DFT results

Q: What does PBEsol give for iron at a substitutional site (FeNb) in bcc Nb (1 of 32 replaced)?
A: The substitution energy E_sub is 0.06 eV.

Q: What does PET-OMat-S (machine-learned potential) give for iron incorporated on the platinum sublattice (Fe_{Pt}) in VPt3 in Pm-3m (1 of 24 replaced)?
A: The substitution energy E_sub is 0.14 eV.

Task: estimate the PBEsol+SOC result for a (10-10) slab of Rb2LiCrBr6 in P-3m1 (6.3 Å thin film).
Answer: ionization energy 5.26 eV

Task: estimate the HSE06 result for the (010) surface of ZrGe in Cmcm (15.1 Å film).
Answer: work function φ 3.37 eV